Simulation summary

With r²SCAN+U, we obtain for Mn15O20Br6 (Fm-3m) a gap slope with pressure of 39.2 meV/GPa, a calculated gap slope with log volume of -5.07 eV, a calculated least direct gap slope with log volume of -5.07 eV, a log moment slope with log volume of 0.31 and a hydrostatic bulk modulus of 129 GPa. With r²SCAN+U, we obtain for iron cordierite Fe2Al4Si5O18 a gap slope with pressure of -2.3 meV/GPa, a calculated gap slope with log volume of 0.32 eV, a calculated least direct gap slope with log volume of 0.30 eV, a log moment slope with log volume of -0.02 and a hydrostatic bulk modulus of 135 GPa. With r²SCAN+rVV10, we obtain for PbO (lead monoxide) (Pmn21) a gap slope with pressure of -66.9 meV/GPa, a calculated gap slope with log volume of 1.66 eV, a calculated least direct gap slope with log volume of 3.19 eV and a hydrostatic bulk modulus of 24.8 GPa. In the lab, PbO (massicot, Pbcm) shows a bulk modulus of 23 GPa (isothermal). Calculations on Cu2HgGeTeS3 (Cm) with DFT-r2SCAN yield a gap slope with pressure of 33.4 meV/GPa, a calculated gap slope with log volume of -2.24 eV, a calculated least direct gap slope with log volume of -2.24 eV and a hydrostatic bulk modulus of 67.1 GPa. Calculations on Ca4SnTe5 (I4/mmm) with r²SCAN+rVV10 yield a gap slope with pressure of -40.9 meV/GPa, a calculated gap slope with log volume of 1.74 eV, a calculated least direct gap slope with log volume of 1.74 eV and a hydrostatic bulk modulus of 42.5 GPa. With DFT-r2SCAN, we obtain for SrDy2S4 (Pnma) (remark: 4f levels left out) a gap slope with pressure of -50.9 meV/GPa, a calculated gap slope with log volume of 3.19 eV, a calculated least direct gap slope with log volume of 3.19 eV and a hydrostatic bulk modulus of 62.8 GPa. Calculations on Tl2CN2 (thallium carbodiimide) (P-1) with r²SCAN+rVV10 yield a gap slope with pressure of -116 meV/GPa, a calculated gap slope with log volume of 2.03 eV and a hydrostatic bulk modulus of 17.4 GPa. Calculations on MgCdSn2As4 (I-4) with r²SCAN+rVV10 yield a gap slope with pressure of 84.0 meV/GPa, a calculated gap slope with log volume of -4.74 eV, a calculated least direct gap slope with log volume of -4.74 eV and a hydrostatic bulk modulus of 56.5 GPa. Calculations on Al2S3 (aluminium sulfide) (Cmc21) with r²SCAN+rVV10 yield a gap slope with pressure of -126 meV/GPa, a calculated gap slope with log volume of 4.46 eV and a hydrostatic bulk modulus of 35.3 GPa. Calculations on γ-magnesium orthosilicate with DFT-r2SCAN yield a gap slope with pressure of 55.7 meV/GPa, a calculated gap slope with log volume of -10.7 eV, a calculated least direct gap slope with log volume of -11.0 eV and a hydrostatic bulk modulus of 192 GPa. As measured, it has a bulk modulus of 183 GPa (spinel, isothermal). Calculations on C10H12Cu2N10O2 (P21/c) with r²SCAN+rVV10 yield a gap slope with pressure of 3.0 meV/GPa, a calculated gap slope with log volume of -0.05 eV, a calculated least direct gap slope with log volume of 0.01 eV, a log moment slope with log volume of 0.00 and a hydrostatic bulk modulus of 15.8 GPa. Calculations on B8O (Cm) with DFT-r2SCAN yield a gap slope with pressure of 8.0 meV/GPa, a calculated gap slope with log volume of -1.74 eV and a hydrostatic bulk modulus of 216 GPa. Calculations on C30H20Co2N6O8 (P-1) with r²SCAN+rVV10 yield a gap slope with pressure of 22.7 meV/GPa, a calculated gap slope with log volume of -0.36 eV, a calculated least direct gap slope with log volume of -0.42 eV, a log moment slope with log volume of 0.02 and a hydrostatic bulk modulus of 15.9 GPa. With r²SCAN+U, we obtain for 6H-rubidium nickel fluoride a gap slope with pressure of 37.0 meV/GPa, a calculated gap slope with log volume of -2.53 eV, a calculated least direct gap slope with log volume of -0.94 eV, a log moment slope with log volume of 0.04 and a hydrostatic bulk modulus of 68.4 GPa. With DFT-r2SCAN, we obtain for Mg3CdS4 (P-43m) a gap slope with pressure of 69.4 meV/GPa, a calculated gap slope with log volume of -4.16 eV, a calculated least direct gap slope with log volume of -4.16 eV and a hydrostatic bulk modulus of 59.9 GPa. With r²SCAN+rVV10, we obtain for Lu2Te3 (lutetium(III) telluride) (Fddd) a gap slope with pressure of -133 meV/GPa, a calculated gap slope with log volume of 5.11 eV, a calculated least direct gap slope with log volume of 5.11 eV and a hydrostatic bulk modulus of 38.4 GPa. Calculations on YVSbO6 (Cc) with r²SCAN+U yield a gap slope with pressure of -5.6 meV/GPa, a calculated gap slope with log volume of 0.85 eV, a calculated least direct gap slope with log volume of 0.58 eV, a log moment slope with log volume of 0.31 and a hydrostatic bulk modulus of 153 GPa. Calculations on Na2Mn(SO4)2 (C2/c) with r²SCAN+U yield a gap slope with pressure of 60.0 meV/GPa, a calculated gap slope with log volume of -2.64 eV, a calculated least direct gap slope with log volume of -2.58 eV, a log moment slope with log volume of 0.01 and a hydrostatic bulk modulus of 44.0 GPa. Calculations on CrSnGeO6 (P42nm) with r²SCAN+U yield a gap slope with pressure of 8.0 meV/GPa, a calculated gap slope with log volume of -1.89 eV, a calculated least direct gap slope with log volume of -1.84 eV, a log moment slope with log volume of 0.67 and a hydrostatic bulk modulus of 236 GPa. With r²SCAN+U+rVV10, we obtain for CoSb2F12 (P-1) a gap slope with pressure of -42.5 meV/GPa, a calculated gap slope with log volume of 1.19 eV, a calculated least direct gap slope with log volume of 1.18 eV, a log moment slope with log volume of -0.01 and a hydrostatic bulk modulus of 27.9 GPa. Calculations on K4PbF6 (R-3c) with DFT-r2SCAN yield a gap slope with pressure of 62.2 meV/GPa, a calculated gap slope with log volume of -1.57 eV, a calculated least direct gap slope with log volume of -1.43 eV and a hydrostatic bulk modulus of 25.3 GPa. With DFT-r2SCAN, we obtain for CuZnW2O8 (P1) a gap slope with pressure of -69.9 meV/GPa, a calculated gap slope with log volume of 7.12 eV, a calculated least direct gap slope with log volume of 6.35 eV, a log moment slope with log volume of 0.15 and a hydrostatic bulk modulus of 102 GPa. With r²SCAN+U, we obtain for AgZnCrF6 (P-31c) a gap slope with pressure of -49.5 meV/GPa, a calculated gap slope with log volume of 2.45 eV, a calculated least direct gap slope with log volume of 2.45 eV, a log moment slope with log volume of 0.02 and a hydrostatic bulk modulus of 49.5 GPa. Calculations on Ba2MgIn2As4 (C2/m) with r²SCAN+rVV10 yield a gap slope with pressure of -8.0 meV/GPa, a calculated gap slope with log volume of 0.36 eV, a calculated least direct gap slope with log volume of -1.22 eV and a hydrostatic bulk modulus of 45.0 GPa.